Computed values

r²SCAN+rVV10 predicts that barium-doped tetragonal HfO$_{2}$ (space group P42/nmc) with Ba on 3.12% of its cation sites and compensating vacancies on 1.56% of its O sites (coherent with the (111) plane of the polar phase at +1% biaxial strain, in its own most stable orientation, one SQS supercell (Hf$_{31}$BaO$_{63}$)) (remark: the tetragonal cell is distorted, and is tetragonal only on average) has a mass density of 10.345 g/cc and an effective polar vibrational mode frequency of 239 1/cm.
transition-state theory on optB88-vdW//r²SCAN+rVV10 predicts that the reaction Mo(NtBu)2(NMe2)2 → Mo(NtBu)2(NMe2)* + NMe2* (Mo(NtBu)2(NMe2)2 = bis(tert-butylimido)bis(dimethylamido)molybdenum) at a full inhibitor layer of acetic acid (bound by AcOH → C2H3O* + O* + ½ H2; 3.9 per nm²) on clean Mo(110) surface (at a gas pressure of 10 Pa, in a 1.54 nm² simulation cell) (remark: not checked against measurements; from a constrained structure, not a true saddle; the product can fall back, so it assumes a further step that takes 1 s; with estimated vibrations) has a log10 of net reaction events per site per second at 150 °C, disregarding competing reactions of -25.0, a log10 of net reaction events per site per second at 250 °C, disregarding competing reactions of -23.9 and a log10 of net reaction events per site per second at 350 °C, disregarding competing reactions of -23.2.